Simulation summary

Within r2SCAN meta-GGA, VCu$_8$ [I4/mmm, #139] (on the lattice of VRh8) is found to have a DOS near E$_F$ (about ±0.2 eV) of 0.511 states/eV per atom, a spin polarisation in the vicinity of the Fermi level of 19.00 % and a maximum spin magnetic moment on a single atom of 2.402 μB.